Computed values

crystal  space group  functional  result
orthorhombic TlCaCl3  Pnma, no. 62  r2SCAN+rVV10  hole self-trapping energy 0.81 eV; depth of the self-trapped hole's level 1.98 eV; hole hopping barrier 0.20 eV
RbSb(BO3)2  R-3  DFT (r2SCAN)  hole self-trapping energy 0.91 eV; depth of the self-trapped hole's level 2.29 eV